Calculated properties

MgLaSn (P6_3/mmc), aluminum replacing tin (AlSn), 1/12 substitution by r²SCAN => ΔE_sub 1.3 eV
A15 V3Ir (Pm-3n), zinc replacing iridium (Zn_Ir), 1/8 substitution by PBEsol => ΔE_sub 2.0 eV
MgNiAu6 (P4/mmm), silver replacing nickel (AgNi), 1/4 substitution by r²SCAN => ΔE_sub -0.7 eV
magnesium tantalate (P4_2/mnm), germanium replacing magnesium (GeMg), 1/4 substitution by r²SCAN => ΔE_sub 5.4 eV
Mo3Te4 (R-3), Cu substituting for Mo, 1 in 12 by PET-OMAD-S+D3(BJ) (machine-learned potential) => ΔE_sub 1.2 eV
diiron silicide (P-3m1), titanium replacing iron (TiFe) (next to 2 Fe and 6 Si), 1/24 substitution by PET-OMat-S (machine-learned potential) => ΔE_sub 0.4 eV
Ba2Nb5O9 (P4/mmm), silver replacing niobium (AgNb) (5-fold site), 1/10 substitution by r²SCAN => ΔE_sub 3.7 eV
TiW2NbSe8 (P-6m2), molybdenum replacing tungsten (MoW), 1/8 substitution by HSE06 (remark: doubtful: it includes the strain energy of another functional's geometry) => ΔE_sub -0.4 eV
chromium gallium carbide MAX phase (P6_3/mmc), yttrium replacing chromium (YCr), 1/16 substitution by MACE-MPA-0 (machine-learned potential) => ΔE_sub 0.6 eV
NaCd4As3 (R-3m), aluminum replacing cadmium (AlCd) (3-fold site), 1/16 substitution by r²SCAN (remark: doubtful) => ΔE_sub 0.1 eV
D019 Ni3Sn, tantalum replacing nickel (TaNi), 1/18 substitution by PBEsol => ΔE_sub 0.4 eV
Nb2Cu3Al (P63/mmc), Zr substituting for Nb, 1 in 12 by PBEsol => ΔE_sub -0.4 eV
YP5 (P21/m), Ca substituting for Y, 1 in 6 by MACE-MPA-0 (machine-learned potential) => ΔE_sub 1.1 eV
ordered Hg0.125Zn0.875S0.875Te0.125 (Pm), indium replacing zinc (InZn) (site 7 of 7), 1/14 substitution by SevenNet-l3i5 (machine-learned potential) => ΔE_sub 0.6 eV
Al2BPAs2 (P3m1), cadmium replacing aluminum (CdAl) (next to 3 As and 1 P), 1/8 substitution by r²SCAN => ΔE_sub 1.8 eV
tetragonal scheelite BVO (I4_1/a), chromium replacing vanadium (Cr_V), 1/4 substitution by HSE06 (remark: doubtful: the cell isn't fully relaxed) => ΔE_sub 3.2 eV
Mg3Ag4Al (R-3m), Cd substituting for Al, 1 in 4 by MACE-MPA-0 (machine-learned potential) => ΔE_sub 0.0 eV
ordered Ba0.5Sr0.5AgTeF (P4mm), calcium replacing strontium (CaSr), 1/4 substitution by PET-OMat-S (machine-learned potential) => ΔE_sub 0.4 eV
FeNi2S4 (I4_1/amd), manganese replacing nickel (MnNi), 1/8 substitution by PET-OMat-S (machine-learned potential) => ΔE_sub -0.6 eV
Y8Sb3Te4 (C2/m), arsenic replacing antimony (AsSb) (site 1 of 2), 1/6 substitution by HSE06 (remark: doubtful: it includes the strain energy of another functional's geometry) => ΔE_sub -0.9 eV
Mg2InBi (Pmmn), Hg substituting for In, 1 in 8 by PET-MAD-S 1.6 (machine-learned potential) => ΔE_sub -0.3 eV
magnesium orthosilicate (P-3m1), ruthenium replacing magnesium (RuMg) (site 1 of 2), 1/8 substitution by vdW-DF3-opt1 => ΔE_sub 6.6 eV
BaMoO3 (P6_3/mmc), bismuth replacing molybdenum (BiMo), 1/8 substitution by r²SCAN => ΔE_sub 3.3 eV
ordered Cd0.5Zn0.5S0.75Se0.25 (Amm2), mercury replacing zinc (HgZn), 1/8 substitution by PET-OMAD-S (machine-learned potential) => ΔE_sub 1.2 eV